First-principles data

KNa7Ba4Mg4(PO4)8 in P1 (metal: Na) was studied in r2SCAN, where its reductive stability limit versus sodium metal equals 0.84 V, its theoretical Na capacity of the first reduction plateau equals 47 mAh/g, its oxidative decomposition voltage relative to sodium metal equals 3.66 V and its gravimetric capacity from sodium released in the initial oxidation step equals 47 mAh/g.